Calculated properties

| formula | case | theory | remark | quadrupole coupling C_Q of ¹⁷O [MHz] | field-gradient asymmetry η |
|---|---|---|---|---|---|
| amorphous InGaO_x (In/Ga = 1/2) | O atom (bonded to 1 In and 2 Ga; 3.56 Å from the defect) at an O vacancy holding two H (charge +2; as one H on metal and a hydroxyl; the missing O was bonded to 2 In and 1 Ga; nearest metals Ga at 1.9 Å, In at 2.3 Å, In at 2.4 Å, In at 3.4 Å and Ga at 3.5 Å) | r²SCAN | such values missed their lab check; a learned potential made the glass; includes a lasting rearrangement of the glass | 5.43 | 0.32 |